Simulation summary

monoclinic ClH$_3$Li$_4$O$_3$ [#11]; MACE-MPA-0 (machine-learned potential); cell volume per atom: 12 Å³ per atom
LiSbS2 [C2/c], -0.5% biaxial strain in the (100) plane; MACE-MPA-0 (machine-learned potential); cell volume per atom: 21 Å³ per atom
orthorhombic ordered Al$_{0.25}$In$_{0.75}$N [#25]; PBE+D3(BJ); cell volume per atom: 18 Å³ per atom
monoclinic O$_5$PbTe$_2$ [#14]; MACE-MPA-0 (machine-learned potential); cell volume per atom: 20 Å³ per atom
triclinic ordered W$_{0.25}$Mo$_{0.75}$ [#2]; PBEsol; cell volume per atom: 15 Å³ per atom
cubic FeI$_6$Sr$_2$ [#225]; PBE; cell volume per atom: 36 Å³ per atom
orthorhombic CrO$_3$Y [#62], (001) in-plane biaxial strain of +1.5%; PBEsol (remark: not the ground state); cell volume per atom: 11 Å³ per atom
monoclinic ordered Cd$_{0.25}$Zn$_{0.75}$Te [#8], (001) in-plane biaxial strain of -0.75%; RPBE; cell volume per atom: 32 Å³ per atom